Computed values

r2SCAN+rVV10 run on WS₂ (0001) on a Ba₂BiSbO₆ (0001) substrate finished: work of interfacial separation = 0.276 J/m^2, shortest interatomic distance across the interface = 3.19 Å, dipole-induced potential shift at the interface = 0.586 eV
DFT-r2SCAN run on Ge₂O₇Sc₂ [P2₁/c] finished: high-frequency dielectric constant ε∞ (r2SCAN) = 3.63
r2SCAN+rVV10 run on WTe₂ (001) on a Mg (101̄0) substrate finished: work of interfacial separation = 0.567 J/m^2, shortest interatomic distance across the interface = 2.84 Å, CPD = 0.994 eV
r2SCAN+rVV10 run on Ti₃AlN (100) on a cubic TaN (100) substrate finished: work of interfacial separation = 3.09 J/m^2, shortest interatomic distance across the interface = 2.01 Å, CPD = 0.684 eV
r2SCAN+rVV10 run on YRh₂ (111) on a SrAgP (101̄0) substrate (remark: this method failed a lab check: work of separation) finished: work of interfacial separation = 2.28 J/m^2
r2SCAN+rVV10 run on HfRu (110) on an Ag₂SiO₃ (010) substrate finished: shortest interatomic distance across the interface = 2.12 Å, dipole-induced potential shift at the interface = -1.03 eV
r2SCAN+rVV10 run on Tl (0001) on a Ga₂O₃ (011̄2) (corundum structure) substrate finished: interface spacing = 2.47 Å
r2SCAN+rVV10 run on CuAlS₂ (110) on a Si (100) substrate, fit 4 finished: work of interfacial separation = 1.27 J/m^2, shortest interatomic distance across the interface = 2.21 Å, dipole-induced potential shift at the interface = 0.0303 eV